1. gaseous InCl2(NHtBu), name: (tert-butylamido)dichloroindium: G0W0@ωB97X-D3(BJ)//ωB97X-D3(BJ) (remark: not checked against measurements) binding energy of occupied level 20, counted from the highest, with levels of like energy grouped 25.9 eV, binding energy of occupied level 21, counted from the highest, with levels of like energy grouped 25.9 eV, binding energy of occupied level 22, counted from the highest, with levels of like energy grouped 27.8 eV
2. gaseous AlCl2(OCH2CF3), name: dichloro(2,2,2-trifluoroethoxo)aluminium: G0W0@ωB97X-D3(BJ)//ωB97X-D3(BJ) (remark: not checked against measurements) binding energy of occupied level 20, counted from the highest, with levels of like energy grouped 25.8 eV, binding energy of occupied level 21, counted from the highest, with levels of like energy grouped 32.0 eV, binding energy of occupied level 22, counted from the highest, with levels of like energy grouped 39.7 eV